formula & system & theory & remark & result \\
\hline
a-Si$_3$N$_4$ with an areal density of 4.3 per nm² for NH$_2$ and 4.3 per nm² for NH & reaction NH2* + Si(nBu)(OH)3 → C4H11O3Si* + NH3 (Si(nBu)(OH)3 = butyltrihydroxysilane), simulation cell cross-section 1.16 nm² & rev-vdW-DF2//r2SCAN+rVV10 & not checked against measurements; its edge-sharing tetrahedra may be unusually reactive; one patch of a glass that a learned potential made; the slab has a lower form & reaction energy (from the separated reactants to the adsorbed products) -1.58 eV; reaction energy (from the separated reactants to the separated products) -1.22 eV; desorption energy of the gaseous product 0.36 eV \\
Nb(110) bearing 0.8 terrace F per nm² & etch step *NbF3 + *F → NbF4(g) (the Nb is an adatom, and takes F from the terrace), 1.23 nm^2 surface supercell & RPBE//r2SCAN+rVV10 & not checked against measurements; the open-shell product is less sure & reaction energy (to the separated products) 1.95 eV; desorption energy of the gaseous product 1.52 eV; desorption energy of the gaseous product (from its lowest adsorbed form found) 2.12 eV \\
InGaZnO$_4$ with an amorphous structure & reaction Ga-O + H2 → Ga-H + H-O of one molecule with one Ga-O bond, for cleavage of one 1.84 Å bond chosen for its low final-state energy, with attack on Ga bound to 4 O and the leaving O bridging 2 Ga and 1 Zn at 89° and 96° to the cleaved bond & PBE0-D3(BJ) on r2SCAN+rVV10 geometries & the same calculation in r2SCAN+rVV10 missed its lab check on reaction energies; a learned potential made the glass; other bonds change too; the search is unsure in glasses with a metal; reducing the cations instead may be far more favourable & reaction energy (from the free gas and the empty glass, negative if favourable) -0.27 eV \\
Ir(111) with 3.9 F per nm² on its terrace & etch step *IrF4 + *F → IrF5(g) (the Ir is an adatom, and takes F from the terrace), 1.02 nm² cell & RPBE//r2SCAN+rVV10 & not checked against measurements & reaction energy (to the adsorbed products, before desorption) 0.19 eV; reaction energy (to the adsorbed product in its lowest form found) 0.21 eV \\
CH$_3$NH(a) → CH$_3$N(a) + H(a) on NiAl(110)-Al/Ni & - & optB88-vdW//rev-vdW-DF2 & not checked against measurements & reaction energy (each species adsorbed separately) -0.26 eV \\
reaction MoO2Br2* + Si* → MoO2Br* + SiBr* on Si-terminated hexagonal MoSi2(10-11) & - & rev-vdW-DF2 & this method puts whole depositions too far uphill & reaction energy (each species adsorbed separately) -0.26 eV \\
a-TiO$_2$ (4.1 OH/nm²) & reaction O-[C6H11]* + HfCl4 → O-HfCl3* + [C6H11]Cl at a full inhibitor layer of 3-hexyne (bound by hexyne + H* → C6H11*; 2.7 per nm²), less one molecule per cell,, simulation cell cross-section 1.46 nm² & r2SCAN+rVV10 & not checked against measurements; one patch of a glass that a learned potential made & reaction energy (from the separated reactants to the adsorbed products) -1.01 eV \\
CH$_3$C(O)NCH$_2$ + O → CH$_3$C(O)NCH + OH reaction with all species adsorbed on Ru(0001) & - & optB88-vdW//rev-vdW-DF2 & not checked against measurements & reaction energy (each species adsorbed separately) 0.76 eV \\
SiCl$_2$F(a) → SiCl$_2$(a) + F(a) on NiSi(111)-Ni/Si & - & r2SCAN+rVV10//rev-vdW-DF2 & not checked against measurements & reaction energy (each species adsorbed separately) -0.53 eV \\
OSG network (SiCOH) of composition Si$_{30}$C$_{10}$O$_{55}$H$_{30}$ with a third as many CH3 groups as silicon atoms & reaction Si-O + HF → Si-F + H-O of one molecule with one Si-O bond, one typical bond, r = 1.61 Å, θ(Si–O–Si) = 132°, nearest neighbors of attacked Si: 4 O, of leaving O: 2 Si & r2SCAN on r2SCAN+rVV10 geometries & the same calculation in r2SCAN+rVV10 missed its lab check on reaction energies; the glass is a bond-switching model & reaction energy (from the free gas and the empty glass, negative if favourable) 0.29 eV \\
native oxide of molybdenum, modeled as amorphous MoO$_3$ with 4.1 OH per nm² & reaction O-H* + Hf(NO3)4 → O-Hf(NO3)3* + HNO3, simulation cell cross-section 1.46 nm² & optB88-vdW//r2SCAN+rVV10 & not checked against measurements; a structure isn't fully relaxed; one patch of a glass that a learned potential made & reaction energy (from the separated reactants to the separated products) -0.61 eV \\
the reaction CH3CCH* → CH3C* + CH* on Al/Rh-terminated RhAl(110) & - & rev-vdW-DF2 & not checked against measurements & reaction energy (each species adsorbed separately) 1.42 eV \\